Compound  Case  Functional  Remark  Co 2p3/2 chemical shift referenced to the substrate's own Co 2p3/2 line [eV]
bare Co(0001)  surface Co atom (bonded to 9 Co, and to S of the adsorbate; 0.1 Å above the adsorbate-free surface's top heavy atom; one of 2 alike) beside reacted BuSH (split into C4H9S (on Co) and H (on Co)), coverage 1.19 per nm²  PBEsol ΔSCF on r2SCAN+rVV10 geometries  its lab check passed, but had no case like this; other products may be lower; about the mean of a spin-split line  -0.18
adsorbate-free CoSi2(111) cut to expose an intact Si-Co-Si sandwich layer  surface Co atom (bonded to 7 Si, and to Cl of the adsorbate; 0.5 Å below the adsorbate-free surface's top heavy atom) beside reacted SiH3Cl (split into SiH3 (on Co and Si) and Cl (on Co and Si)), surface coverage 0.91 nm⁻²  PBEsol ΔSCF on r2SCAN+rVV10 geometries  its lab check passed, but had no case like this; other products may be lower  -0.29